Computed values

lone Mg atom on a free-standing graphene sheet with a 555777-type double vacancy by r²SCAN+rVV10 (remark: not checked against measurements) → Eb for penetration through the sheet, from the landing site 5.70 eV
Rh on free-standing pristine 1L 1H-MoS2 under +4% biaxial strain (tensile) by RPBE on r²SCAN+rVV10 geometries (remark: not checked against measurements) → Eb for penetration through the sheet, from the landing site 2.29 eV